Computed values

At the r²SCAN on HSE06 geometries level, Rh on Si's site in beta-Si3N4 (P63/m) (charge -1, spin 1, about C1 symmetry, nucleus: Si with 4 N at 1.66 to 1.75 Å, 3.07 Å from the atom with the most spin) (remark: the isotropic part lacks core polarization) shows an isotropic part of the ²⁹Si hyperfine tensor of -8.46 MHz and an axial spin-dipolar term b of the ²⁹Si A-tensor (A∥ = a_iso + 2b) of -0.73 MHz. At the r²SCAN on r²SCAN+rVV10 geometries level, the reaction Na-O + H2 → Na-H + H-O of one molecule with one Na-O bond in amorphous Na2Si2O5 (lowest found in a search over such bonds) (remark: the same calculation in r2SCAN+rVV10 missed its lab check on reaction energies; a learned potential made the glass; the search is unsure in glasses with a metal; the attacked bond doesn't fully break) shows a reaction energy ΔE referenced to the isolated molecule and the bare glass, negative if favorable of 0.64 eV.